r²SCAN gives orthorhombic Ba2Pd3Ga4Sn (C222) a cell parameter a of 6.366 Å, a cell length b of 6.394 Å and a cell length c of 10.94 Å.
GGA-PBEsol gives hexagonal CoPd (P-6m2) a cell parameter a of 2.646 Å and a cell length c of 16.81 Å.
HSE gives tetragonal Rb2NiCl5 (I4mm) a cell parameter a of 7.194 Å, a cell length c of 9.564 Å, a density of 2.730 g/cm^3, a mean distance to the closest neighbouring atom of 2.538 Å and a minimum interatomic distance of 2.210 Å.
GGA-PBEsol predicts that hexagonal MnCo3 (P-6m2) (remark: doubtful) has a cell parameter a of 2.449 Å and a cell length c of 7.821 Å.
r²SCAN gives ZrNbNi2Si4 (P4mm) a cell parameter a of 3.603 Å, a cell length c of 8.903 Å, a density of 5.947 g/cm^3, a mean distance to the closest neighbouring atom of 2.454 Å and a Zr–neighbour distance averaged over the 12 closest atoms of 2.878 Å.
r²SCAN predicts that Cu substituting for Pt in SrPtAl6 (P4/mmm) (1 in 4) has a cell parameter a of 4.325 Å, a cell length c of 8.477 Å, a mean distance between the dopant and its 8 nearest neighbours of 2.544 Å and a relative change in volume per atom of -0.710 %.
HSE predicts that tetragonal LiAgAl2S4 (I-4) has a cell parameter a of 5.659 Å and a cell length c of 10.29 Å.
Measurements on NiSe (phase not stated) find a density of 7.2 g/cm³ (300 K). r2SCAN+rVV10 predicts that trigonal nickel monoselenide (P-3m1) has a cell parameter a of 3.726 Å, a cell length c of 6.135 Å, a density of 6.199 g/cm^3, a mean distance to the closest neighbouring atom of 2.304 Å and an avg. interlayer spacing of 6.135 Å.
r²SCAN predicts that vanadium replacing Zr in cubic zirconium trialuminide (substituted fraction x = 1/8) has a cell parameter a of 4.061 Å, a mean distance between the dopant and its 12 nearest neighbours of 2.816 Å and a relative change in volume per atom of -1.770 %.
r²SCAN predicts that trigonal Cd5HgS3Se3 (P3m1) has a cell parameter a of 4.260 Å and a cell length c of 20.84 Å.
r²SCAN predicts that the point defect Ge_{S} in orthorhombic AgCNS (substituted fraction x = 1/8) has a cell parameter a of 7.294 Å, a cell length b of 11.43 Å, a cell length c of 3.766 Å, a d_avg (doped site to nearest atom) of 1.960 Å and a relative change in volume per atom of -3.196 %.
r²SCAN gives In5GaNAs5 (P1) a cell parameter a of 4.124 Å, a cell length b of 7.172 Å and a cell length c of 10.97 Å.
r²SCAN predicts that Ca5Se4Te (I4/m) has a cell parameter a of 9.525 Å and a cell length c of 6.043 Å.
Experimentally, ZrS2 (hexagonal, P-3m1) has a density of 3.87 g/cm³. HSE06+D3 gives rhombohedral zirconium disulphide (R-3m) a cell parameter a of 3.663 Å, a cell length c of 18.40 Å, a density of 3.619 g/cm^3, a mean distance to the closest neighbouring atom of 2.556 Å and an avg. interlayer spacing of 6.132 Å.
r²SCAN predicts that orthorhombic ScAg5 (Amm2) has a cell parameter a of 4.845 Å, a cell length b of 8.757 Å, a cell length c of 5.058 Å, a density of 9.041 g/cm^3, a mean distance to the closest neighbouring atom of 2.912 Å and a Sc–neighbour distance averaged over the 12 closest atoms of 2.940 Å.
HSE predicts that the point defect Re_{Cu} in cubic dicopper oxide (Pn-3m) (substituted fraction x = 1/16) has a cell parameter a of 4.308 Å, a mean distance between the dopant and its 2 nearest neighbours of 1.858 Å and a relative change in volume per atom of 1.492 %.